Simulation summary

Crystal & Symmetry & Case & Method & Result \\
\hline
magnesium carbodiimide (MgCN$_{2}$) & C2/m, #12 & - & PBEsol & unit-cell edge length a 5.638 Å; length of lattice vector b 3.255 Å; cell parameter along the c axis 5.079 Å; crystal density 2.468 g/cm³; average nearest-neighbor distance 1.471 Å; mean nearest-neighbour (NN) distance of magnesium for a coordination number of 6 2.192 Å \\
alpha-Ti$_{3}$C$_{2}$Si & - & point defect P$_{C}$, on 1 of 16 sublattice sites & r2SCAN & unit-cell edge length a 3.091 Å; cell parameter along the c axis 17.74 Å; ⟨d⟩ from the doped site to its 6 NNs 2.285 Å; volumetric strain based on volume per atom 1.900 % \\